Simulation summary

| Compound | Symmetry | Theory | Remark | Conduction-band effective mass [m_e] |
|---|---|---|---|---|
| monoclinic SnGeSb₄Te₈ | C2/m, No. 12 | DFT (LDA) | doubtful: the gap is so narrow that the bands may be inverted | 0.11 |
| monoclinic CdZnSi₂As₄ | C2, No. 5 | GLLB-SC | - | 0.09 |